Calculations on interstitial Rh in diamond cubic Si (space group Fd-3m) (charge -1) with r²SCAN (remark: such values missed their lab check; one k-point can split like atoms by about 0.3 eV; the frozen core may make Si's shifts 10 to 20% too large) yield an initial-state Si 2p core-level binding-energy shift relative to the perfect crystal, averaged over 3 atoms 4.4 Å from the defect center of -0.30 eV.